Calculated properties

We ran DFT (r2SCAN) on a C interstitial in β-Si₃N₄ (charge -2, on the N site with 3 Si at 1.73 to 1.74 Å, atom: N with 1 C at 1.50 Å and 3 Si at 1.76 to 2.05 Å, part of the defect) and found that its ground-state q_Bader(N) is -1.80 e.